{"formula": "BiSF", "sg": "No. 186", "xc": "r2SCAN meta-GGA", "formation energy per atom [eV atom⁻¹]": -1.3}
{"formula": "ordered Mg0.5Zn2.5Hf2", "sg": "No. 123", "xc": "HSE06 hybrid DFT", "remark": "doubtful: it includes the strain energy of another functional's geometry", "formation energy per atom [eV atom⁻¹]": -0.1}
{"formula": "Sc4Ta2B3C", "sg": "No. 1", "xc": "MS-B86bl", "remark": "doubtful: it includes the strain energy of another functional's geometry", "formation energy per atom [eV atom⁻¹]": -0.3}
{"formula": "PbGeN6Br2", "sg": "Pm", "xc": "SevenNet-l3i5 (machine-learned potential)", "formation energy per atom [eV atom⁻¹]": 0.1}
{"formula": "ScAl5As5Se", "sg": "No. 1", "xc": "r2SCAN meta-GGA", "formation energy per atom [eV atom⁻¹]": -0.5}
{"formula": "W2CoNi", "sg": "No. 12", "xc": "MACE-MPA-0 (machine-learned potential)", "formation energy per atom [eV atom⁻¹]": 0.2}
{"formula": "Cs2NiCl5", "sg": "I4mm", "xc": "DFT-LDA", "remark": "doubtful: it includes the strain energy of another functional's geometry", "formation energy per atom [eV atom⁻¹]": -1.5}
{"formula": "Pb4SnS5", "sg": "No. 166", "xc": "PET-OMat-S (machine-learned potential)", "formation energy per atom [eV atom⁻¹]": -0.5}